Within a collision-limit estimate on r2SCAN-D4//PBE0-D3(BJ), the gas-phase reaction TiCl3 → TiCl2 + Cl (remark: not checked against measurements) is found to have a log10(k∞,max/s⁻¹) at 200 °C of -33.4, a log10(k∞,max/s⁻¹) at 300 °C of -24.6 and a log10(k∞,max/s⁻¹) at 400 °C of -18.5.

the gas-phase reaction COF2 → COF + F was studied in a collision-limit estimate on ωB97M-V//PBE0-D3(BJ) (remark: not checked against measurements), where its log10(k∞,max/s⁻¹) at 200 °C equals -38.7, its log10(k∞,max/s⁻¹) at 300 °C equals -28.8 and its log10(k∞,max/s⁻¹) at 400 °C equals -21.9.

the gas-phase reaction HfCl3(OMe) → HfCl3 + OMe was studied in a collision-limit estimate on CCSD(T)//PBE0-D3(BJ) (remark: not checked against measurements), where its log10(k∞,max/s⁻¹) at 200 °C equals -39.4, its log10(k∞,max/s⁻¹) at 300 °C equals -29.3 and its log10(k∞,max/s⁻¹) at 400 °C equals -22.2.

Within a collision-limit estimate on ωB97M-V//PBE0-D3(BJ), the gas-phase reaction SnF2Cl2 → SnFCl2 + F (remark: not checked against measurements) is found to have a log10(k∞,max/s⁻¹) at 200 °C of -32.0, a log10(k∞,max/s⁻¹) at 300 °C of -23.4 and a log10(k∞,max/s⁻¹) at 400 °C of -17.3.